Calculated properties

A surface Ru atom (bonded to 9 Ru, and to Si of the adsorbate; 1.2 Å below the adsorbate-free surface's top heavy atom) beside reacted SiMeCl3 (split into CH3ClSi (on O and Ru) and 2 × Cl (on Ru)) on Ru(0001), with a quarter layer of O in hcp hollows (2×2) (coverage 0.99 per nm²) was studied in r2SCAN ΔSCF on r2SCAN+rVV10 geometries (remark: its lab check passed, but had no case like this; other products may be lower), where its core-level Ru 3d5/2 binding energy (from the Fermi level, calibrated to one measured line) equals 279.67 eV, its core-level Ru 3d5/2 binding-energy shift (relative to the substrate's own line) equals -0.33 eV, its initial-state part of the Ru 3d5/2 shift (relative to the substrate's own line) equals -0.42 eV and its final-state (screening) part of the Ru 3d5/2 shift (relative to the substrate's own line) equals 0.09 eV.